Calculated properties

amorphous In0.57Ge0.22Sn0.13Si0.08O1.72 | r²SCAN with HSE06's shift (remark: a learned potential made the glass) | refractive index at 633 nm 1.984
amorphous Si69B24Al7 oxynitride with 23% N | DFT (r2SCAN) (remark: a learned potential made the glass) | static dielectric constant 4.54
amorphous La60Hf40 oxide | DFT (r2SCAN) (remark: a learned potential made the glass) | static dielectric constant 23.0
amorphous Ta0.59Lu0.22Si0.19O2.19 | DFT (r2SCAN) (remark: a learned potential made the glass) | static dielectric constant 12.7
amorphous Si0.55P0.29Ti0.16O2.15 | r²SCAN with HSE06's shift (remark: a learned potential made the glass) | calculated Tauc gap 4.54 eV | refractive index at 633 nm 1.613
amorphous Ti39Zr32W29 | DFT (r2SCAN) (remark: a learned potential made the glass) | density 8.937 g/cm³ | mean coordination 12.5 | mean bond length 2.996 Å | formation energy 0.180 eV/atom
amorphous Sn0.68Ge0.19In0.13O1.94 | r²SCAN+rVV10 (remark: a learned potential made the glass) | density 6.238 g/cm³ | Young's modulus 121 GPa | mean coordination of the cations 5.62 | mean bond length 2.038 Å | formation energy -1.74 eV/atom
amorphous Sn0.37In0.34Ga0.29Ox | r²SCAN with HSE06's shift (remark: a learned potential made the glass) | refractive index at 633 nm 2.057
amorphous Co0.49Fe0.24Ta0.2B0.07 | DFT (r2SCAN) (remark: a learned potential made the glass) | density 10.86 g/cm³ | mean coordination 12.4 | mean bond length 2.582 Å | formation energy 0.0413 eV/atom
amorphous Ge0.08As0.24Te0.68 | r²SCAN+rVV10 (remark: a learned potential made the glass) | density 5.394 g/cm³ | Young's modulus 20.0 GPa | mean coordination 2.51 | mean bond length 2.685 Å | formation energy 0.102 eV/atom
amorphous In0.73Ge0.27O1.64 | DFT (r2SCAN) (remark: a learned potential made the glass) | static dielectric constant 13.6
amorphous Fe0.67Hf0.13B0.2 | DFT (r2SCAN) (remark: a learned potential made the glass) | density 8.865 g/cm³ | mean coordination 11.9 | mean bond length 2.546 Å | formation energy -0.0215 eV/atom
amorphous Zn0.4In0.28Sn0.25Ga0.07O1.42 | r²SCAN with HSE06's shift (remark: a learned potential made the glass) | refractive index at 633 nm 2.083
amorphous Ge0.38Te0.22Se0.4 | DFT (r2SCAN) (remark: a learned potential made the glass) | static dielectric constant 14.4
amorphous Ta0.52Si0.27Al0.11Zr0.1O2.21 | DFT (r2SCAN) (remark: a learned potential made the glass) | static dielectric constant 11.7
amorphous hafnium aluminum oxynitride (Al/(Hf+Al) = 0.14, N/(N+O) = 0.15) | r²SCAN+rVV10 (remark: a learned potential made the glass) | density 9.127 g/cm³ | Young's modulus 164 GPa | mean coordination of the cations 6.09 | mean bond length 2.089 Å | formation energy -3.34 eV/atom